Computed values

crystal & system & functional & remark & bond length averaged over the stretching bonds [angstrom] \\
\hline
alpha-cristobalite SiO$_2$ (101) surface carrying 4.9 × 10¹⁴ single silanols/cm² & band of the symmetric Si-O stretch of O bonded to two Si (mixed with the motion of the slab's own bonds; one mode per cell) at the reacting site after the step O-H* + SiPh(OMe)3 → O-SiPh(OMe)2* + MeOH, 1.6 nm² cell & rev-vdW-DF2 & the product may have lower forms & 1.626 \\